formula  case  method  remark  minimum E_seg with respect to an equivalent bulk CuAl2 site (negative if bound) [eV]
Co substituting for Al at the Σ5 (310)[001] symmetric tilt grain boundary in θ-CuAl2  GB solute coverage = 1.1 atoms nm⁻²  RPBE  not checked against measurements; may include another fault beside the boundary  -1.02